orthorhombic TiRh₆Zn₅ [Cmmm] / r2SCAN / atomic volume 13.4 Å^3/atom
tetragonal BaMn₂(PO₄)₂ [I4₁/acd] / r²SCAN+U / energy separation to the next valence band of the same spin 0.07 eV
Zr4SnC3 [P63/mmc] / r2SCAN / Zr 4d orbital occupancy per atom 2.8 / Sn 5s orbital occupancy per atom 1.4 / centroid of the occupied Sn 5s PDOS (EF = 0) -7.65 eV / Sn 5p orbital occupancy per atom 2.8 / centroid of the occupied Sn 5p PDOS (EF = 0) -3.00 eV / C 2p orbital occupancy per atom 3.3
rhombohedral Mg₃Cu₈Sn [R3m] / r2SCAN / Drude plasma energy ħΩ_p 5.15 eV / r.m.s. Fermi speed 6.37 ×10⁵ m/s / product of electrical resistivity ρ and carrier mean free path λ 12.9 ×10⁻¹⁶ Ω m² / minimum plasma energy ħω_p 4.99 eV / largest intraband plasma frequency 5.45 eV / resistivity scaling figure of merit ρλ for the best axis 11.8 ×10⁻¹⁶ Ω m²
orthorhombic YZr₃Ir₂ [Pmc2₁] / r2SCAN / formation energy from the elements -0.78 eV per atom
hexagonal Mg₂PtGa₃ [P6₃/mmc] / r2SCAN / average Bader volume per Mg atom 6.4 Å^3 / average Bader volume per Pt atom 29.1 Å^3 / average Bader volume per Ga atom 19.3 Å^3
monoclinic Ba₆S₂I₃Br [C2/m] / r²SCAN+rVV10 / Ba 5d partial density of states at the Fermi level per eV per Ba atom 0.83 / S 3p partial density of states at the Fermi level per eV per S atom 0.040 / I 5p partial density of states at the Fermi level per eV per I atom 0.039 / Br 4p partial density of states at the Fermi level per eV per Br atom 0.037
monoclinic NaPb₂LaBr₈ [P2/m] / r2SCAN / band gap Eg neglecting spin-orbit coupling (r2SCAN) 3.57 eV
CdAsO2F [P21/m] / r2SCAN / calculated band gap Eg 2.66 eV
monoclinic CeAc₂NiO₆ [C2/m] / r²SCAN+U / mh* (∥ b) 0.81 m0 / hole effective mass along c 1.1 m0
orthorhombic Sr₂RhPtAl₄ [Amm2] / r2SCAN / formation energy from the elements -0.79 eV per atom
orthorhombic ScMgRh [Pnma] / r2SCAN / Drude plasma energy ħΩ_p 3.87 eV / r.m.s. Fermi speed 4.27 ×10⁵ m/s / product of electrical resistivity ρ and carrier mean free path λ 15.3 ×10⁻¹⁶ Ω m² / minimum plasma energy ħω_p 3.69 eV / largest intraband plasma frequency 4.19 eV / resistivity scaling figure of merit ρλ for the best axis 12.4 ×10⁻¹⁶ Ω m²
tetragonal CoRhIr₂ [I4/mmm] / r2SCAN / Vzz at the Co nucleus 4.34 ×10²¹ V/m² / EFG asymmetry parameter η at the Co site 0.00 / Co quadrupolar coupling constant CQ (absolute value) 44.1 MHz / highest nuclear quadrupole resonance frequency of cobalt 9.44 MHz / Vzz at the Rh nucleus -1.14 ×10²¹ V/m² / EFG asymmetry parameter η at the Rh site 0.00
monoclinic MnFeF₄ [P2₁/c] / r²SCAN+U / elastic constant C44 46.2 GPa / elastic constant C55 28.2 GPa / elastic constant C66 61.8 GPa / elastic constant C15 13.2 GPa / elastic constant C25 -3.3 GPa / elastic constant C35 10.6 GPa
orthorhombic KTlCuCl₃ [Cmcm] / r²SCAN+rVV10 / Vzz at the Cu nucleus -3.02 ×10²¹ V/m² / EFG asymmetry parameter η at the Cu site 0.30 / Cu quadrupolar coupling constant CQ (absolute value) 16.1 MHz / highest nuclear quadrupole resonance frequency of copper 8.14 MHz
monoclinic AgGeF₆ [C2/m] / r²SCAN+rVV10 / paramagnetic Curie temperature θp -7.6 K
CrMnFeAs [F-43m] / r2SCAN / reflectance (λ = 450 nm) 52 % / reflectance (λ = 550 nm) 51 % / reflectance (λ = 633 nm) 56 % / reflectance (λ = 650 nm) 56 %
orthorhombic Co₇O₂(AsO₆)(AsO₄) [Imma] / r²SCAN+U / Co 3d orbital occupancy per atom 7.2 / normalized first moment of the occupied Co 3d projected density of states about the VBM -2.85 eV / As 4s orbital occupancy per atom 0.6 / normalized first moment of the occupied As 4s projected density of states about the VBM -10.48 eV / As 4p orbital occupancy per atom 1.2 / normalized first moment of the occupied As 4p projected density of states about the VBM -6.74 eV
DyRh3B2 [P6/mmm] / r2SCAN (remark: metallic, and in good metals electrons carry most of the heat) / Pugh's ratio B/G 1.99 / longitudinal wave speed cL 6.03 km s⁻¹ / shear sound velocity 3.30 km s⁻¹ / Debye-averaged speed of sound 3.68 km s⁻¹ / Debye temperature 466 K / minimum lattice thermal conductivity 1.3 W/m-K
orthorhombic Tl₄PbI₆ [Pbam] / r²SCAN+rVV10 / Tl 6s orbital occupancy per atom 1.9 / normalized first moment of the occupied Tl 6s projected density of states about the VBM -4.08 eV / Tl 6p orbital occupancy per atom 1.0 / Pb 6s orbital occupancy per atom 2.0 / normalized first moment of the occupied Pb 6s projected density of states about the VBM -7.00 eV / Pb 6p orbital occupancy per atom 1.6
tetragonal TiVCu [P4/nmm] / r2SCAN / elastic constant C11 192 GPa / elastic constant C12 110 GPa / elastic constant C13 83.1 GPa / elastic constant C33 204 GPa / elastic constant C44 64.7 GPa / elastic constant C66 86.6 GPa
trigonal CaPbTeO₆ [P312] / HSE06 / calculated band gap Eg 3.37 eV
Tl2Cr3O12 [Pbcn] / r2SCAN / me* 2.70 m0
Bi2MnF12 [P1] / r²SCAN+U / atomic volume 13.4 Å^3/atom